Calculated properties

When ScTe (P6$_3$/mmc) is calculated with r²SCAN, the intermediate principal plasma energy normalized to the largest is 1, the flat-surface absorptance averaged over the solar spectrum is 50 %, the visible light transmittance of a film 10 nm thick is 70 %, the quasi-static Q$_{LSPR}$ (−ε$_1$/ε$_2$) at 250 nm is 0.00, the reflectance at 250 nm is 34 % and the polarization contrast in reflectance at 250 nm is 5 points. When In$_3$Te (R$\bar{3}$m) is calculated with r2SCAN+rVV10, the intermediate principal plasma energy normalized to the largest is 0.96, the flat-surface absorptance averaged over the solar spectrum is 29 %, the visible light transmittance of a film 10 nm thick is 16 %, the quasi-static Q$_{LSPR}$ (−ε$_1$/ε$_2$) at 633 nm is 0.56, the reflectance at 633 nm is 70 % and the polarization contrast in reflectance at 633 nm is 4 points. When Ta$_8$Al (I4/mmm) is calculated with r2SCAN+D4, the intermediate principal plasma energy normalized to the largest is 0.64 and the flat-surface absorptance averaged over the solar spectrum is 36 %. We ran r²SCAN on Ca$_3$Pt$_4$Zn$_7$ (C2/m) and found that its intermediate principal plasma energy normalized to the largest is 0.72, its flat-surface absorptance averaged over the solar spectrum is 31 %, its visible light transmittance of a film 10 nm thick is 32 %, its quasi-static Q$_{LSPR}$ (−ε$_1$/ε$_2$) at 633 nm is 0.97, its reflectance at 633 nm is 72 % and its polarization contrast in reflectance at 633 nm is 4 points. We ran r²SCAN on Mn4FeGe (Cmmm) and found that its intermediate principal plasma energy normalized to the largest is 0.94, its flat-surface absorptance averaged over the solar spectrum is 42 %, its visible light transmittance of a film 10 nm thick is 19 %, its quasi-static Q$_{LSPR}$ (−ε$_1$/ε$_2$) at 633 nm is 0.02, its reflectance at 633 nm is 60 % and its polarization contrast in reflectance at 633 nm is 4 points. When Th2Cu2Sn (P4/mbm) is calculated with r2SCAN+rVV10, the intermediate principal plasma energy normalized to the largest is 1, the flat-surface absorptance averaged over the solar spectrum is 37 %, the visible light transmittance of a film 200 nm thick is 0.00 %, the quasi-static Q$_{LSPR}$ (−ε$_1$/ε$_2$) at 555 nm is 0.42, the reflectance at 555 nm is 62 % and the polarization contrast in reflectance at 555 nm is 6 points.